DFT results

We ran r²SCAN on N diffusion along the Σ5(310)[001] symmetric tilt GB in bcc W (remark: this method missed its lab check) and found that its activation energy including any defect formation (along [001]) is 1.16 eV, its activation energy including any defect formation (along [1-30]) is 1.42 eV, its activation energy in the easiest direction minus the bulk's is 0.33 eV and its activation energy in the easiest direction minus the bulk's, plus the segregation energy is -2.05 eV.
We ran r2SCAN ΔSCF on r2SCAN+rVV10 geometries on a surface Si atom (bonded to O and 2 C, and to C of the adsorbate; 1.8 Å below the adsorbate-free surface's top heavy atom) beside reacted CO (turned into C2H3O (with CH3 from the slab, on Si)) on amorphous SiO2 terminated with 2.1 OSiMe3 and 2.1 OH per nm² (θ = 0.69 nm⁻²) (remark: its lab check passed, but had no case like this; one small patch, and a learned potential made the glass; the surface is metastable, as it has a lower form; other products may be lower) and found that its core-level Si 2p3/2 binding energy (from the vacuum level of the adsorbate-free surface, calibrated to one measured line) is 105.83 eV, its core-level Si 2p3/2 binding-energy shift (relative to the substrate's own line) is -2.55 eV, its initial-state part of the Si 2p3/2 shift (relative to the substrate's own line) is -2.11 eV and its final-state (screening) part of the Si 2p3/2 shift (relative to the substrate's own line) is -0.44 eV.